{"compound": "cubic LiCoGa₂", "space_group": "Fm3̄m", "method": "DFT (r2SCAN)", "bulk modulus B [GPa]": 118}